{"compound": "YAgGa", "space_group": "No. 189", "method": "r2SCAN meta-GGA", "mean Bader effective charge Q_B of Y [e]": 1.63, "mean Bader effective charge Q_B of Ag [e]": -0.75, "mean Bader effective charge Q_B of Ga [e]": -0.88}
{"compound": "BaAg4Ge2", "space_group": "No. 65", "method": "r2SCAN meta-GGA", "L* value": 77, "CIELAB a*": -1, "b* value": 4, "C*_ab": 4}
{"compound": "Ba(OH)Br·4H2O", "space_group": "No. 2", "method": "r2SCAN+rVV10", "conduction-band effective mass [m₀]": 0.49}
{"compound": "Hf3Al2N", "space_group": "P4132", "method": "r2SCAN meta-GGA", "mean Bader effective charge Q_B of Hf [e]": 1.09, "mean Bader effective charge Q_B of Al [e]": -0.67, "mean Bader effective charge Q_B of N [e]": -1.92}
{"compound": "RaAt2", "space_group": "No. 225", "method": "r2SCAN shifted to the HSE06 gap + SOC", "long-wavelength index of refraction": 2.09, "clamped-ion dielectric permittivity ε(∞)": 4.35, "RI at 589 nm": 2.21, "Abbe value": 11, "threshold energy for direct absorption of 1 per micrometer [eV]": 2.89, "calculated offset of the absorption onset above the band gap [eV]": 0.05}
{"compound": "Zr6PtZn", "space_group": "I4/mmm", "method": "r2SCAN meta-GGA", "abs. cross section per particle volume (small sphere in water, 400–700 nm) [μm²/μm³]": 17, "abs. cross section per particle volume (small sphere in water, 700–1350 nm) [μm²/μm³]": 3.7}
{"compound": "chalcopyrite CuAlS2", "space_group": "No. 122", "method": "r2SCAN meta-GGA", "G [GPa]": 38.3, "Young's modulus (Y) [GPa]": 100, "lateral contraction ratio ν": 0.31, "density [g/cm³]": 3.50, "bulk modulus (K) [GPa]": 88.3, "universal anisotropy index A^U": 0.81, "experimental value": "density 3.47 g/cm³ (chalcopyrite), bulk modulus 94 GPa (chalcopyrite)"}
{"compound": "Y2TiPt3Si4", "space_group": "No. 115", "method": "r2SCAN meta-GGA", "G [GPa]": 57.5, "Young's modulus (Y) [GPa]": 153, "lateral contraction ratio ν": 0.33, "density [g/cm³]": 8.79, "bulk modulus (K) [GPa]": 153, "universal anisotropy index A^U": 0.09}
{"compound": "KSrScSi2O7", "space_group": "No. 14", "method": "r2SCAN + SOC", "spin splitting of the valence band [meV]": 0.00, "α (VB spin splitting) [eV Å]": 0.00, "conduction band spin-splitting energy [meV]": 0.00, "linear spin-splitting coefficient of the conduction band [eV Å]": 0.00}
{"compound": "EuPSe3", "space_group": "No. 14", "method": "r2SCAN+rVV10 shifted to the HSE06 gap", "long-wavelength index of refraction": 2.53, "clamped-ion dielectric permittivity ε(∞)": 6.42, "RI at 589 nm": 2.88, "long-wavelength birefringence": 0.066, "birefringence (λ = 589 nm)": 0.070, "threshold energy for direct absorption of 1 per micrometer [eV]": 2.19}
{"compound": "KSn2VCl8", "space_group": "P-1", "system": "119Sn Mössbauer spectrum", "method": "r2SCAN+rVV10", "Sn isomer shift δ (vs. CaSnO3 or SnO2) [mm/s]": 3.96, "quadrupole splitting (QS) at the Sn site [mm/s]": 0.76, "principal component of the electric field gradient at the tin site [×10²¹ V/m²]": -8.94, "asymmetry parameter of the electric field gradient at Sn": 0.38}
{"compound": "CuTi8N4", "space_group": "No. 12", "method": "r2SCAN meta-GGA", "plasma frequency [eV]": 2.39, "root-mean-square Fermi velocity [×10⁵ m/s]": 2.28, "ρλ [×10⁻¹⁶ Ω m²]": 20.6, "ħω_p,min [eV]": 1.64, "maximum plasma energy ħω_p [eV]": 3.38, "ρ_0λ along the best axis [×10⁻¹⁶ Ω m²]": 10.8}
{"compound": "TlAuNpTe3", "space_group": "P21/m", "method": "r2SCAN+rVV10", "magnetic polarization J [T]": 0.20, "DOS spin polarization at E_F [%]": 71}
{"compound": "Sr2Ag3In4Al", "space_group": "P-4m2", "method": "r2SCAN meta-GGA", "principal component of the electric field gradient at the strontium site [×10²¹ V/m²]": 2.43, "asymmetry parameter of the electric field gradient at Sr": 0.32, "magnitude of e²qQ/h at the Sr site [MHz]": 17.9, "position of the highest-frequency peak in the strontium NQR spectrum [MHz]": 2.97, "principal component of the electric field gradient at the aluminum site [×10²¹ V/m²]": -0.99, "asymmetry parameter of the electric field gradient at Al": 0.00}
{"compound": "YbBi2O4Cl", "space_group": "No. 123", "method": "r2SCAN meta-GGA", "Bi 6p PDOS per atom integrated over occupied states": 1.4, "occupied Bi 6p band center relative to the valence band maximum [eV]": -3.59, "O 2p PDOS per atom integrated over occupied states": 5.0, "occupied O 2p band center relative to the valence band maximum [eV]": -2.56, "Cl 3p PDOS per atom integrated over occupied states": 5.6, "occupied Cl 3p band center relative to the valence band maximum [eV]": -2.24}
{"compound": "C7H13N13O5", "space_group": "No. 2", "method": "r2SCAN+rVV10", "distance to the convex hull [meV atom⁻¹]": 333, "cohesive energy per atom [eV/atom]": 4.41, "density [g/cm³]": 1.68}
{"compound": "K3ScV2O8", "space_group": "No. 164", "method": "r2SCAN meta-GGA", "hole eff. mass (ab plane) [m₀]": 2.8, "c-axis hole mass m_h,c [m₀]": 3.1}
{"compound": "TlCrBr4", "space_group": "No. 15", "method": "r2SCAN+U+rVV10", "effective density of states for holes at T = 300 K [per cm³]": 1.4e+20, "splitting between the top valence band and the next same-spin band [eV]": 0.13, "magnitude of the VBM offset between spin channels [eV]": 0.01}
{"compound": "RbAg3ZrS4", "space_group": "No. 215", "method": "r2SCAN+rVV10 shifted to the HSE06 gap", "long-wavelength index of refraction": 2.18, "clamped-ion dielectric permittivity ε(∞)": 4.74, "RI at 589 nm": 2.29, "threshold energy for direct absorption of 1 per micrometer [eV]": 3.14, "calculated offset of the absorption onset above the band gap [eV]": 0.75, "threshold energy for direct absorption of 10 per micrometer [eV]": 4.07}
{"compound": "K2RuCl6", "space_group": "C2/m", "method": "r2SCAN+rVV10 shifted to the HSE06 gap", "n (E ∥ b, λ = 589 nm)": 2.04, "principal refractive index at 589 nm (axis inclined 44° to c)": 2.04, "589 nm refractive index along an indicatrix axis inclined at 30° to a": 2.20}
{"compound": "Al4VO7", "space_group": "No. 63", "method": "r2SCAN+U", "volume dependence of the magnetic moment, ∂ln m/∂ln V": 0.04, "bulk modulus (K) [GPa]": 126}
{"compound": "KHgMnCl5", "space_group": "No. 15", "method": "r2SCAN+U+rVV10", "conduction-band density-of-states effective mass [m₀]": 0.72, "effective conduction band density of states (300 K) [per cm³]": 1.5e+19, "splitting between the lowest CB and the next like-spin CB [eV]": 0.32, "effective hole mass [m₀]": 3.7, "hole density-of-states effective mass [m₀]": 4.2, "effective density of states for holes at T = 300 K [per cm³]": 2.2e+20}
{"compound": "Heusler Co2MnSb", "method": "r2SCAN meta-GGA", "elastic tensor component C11 [GPa]": 264, "elastic tensor component C12 [GPa]": 141, "elastic tensor component C44 [GPa]": 115}
{"compound": "Y3Rh2Sn", "space_group": "No. 123", "method": "r2SCAN meta-GGA", "interband ε_2 at 0.5 eV": 35, "interband ε_2 at 0.75 eV": 35, "interband ε_2 at 1 eV": 33, "interband ε_2 at 1.25 eV": 30, "interband ε_2 at 1.5 eV": 20, "interband ε_2 at 2 eV": 15}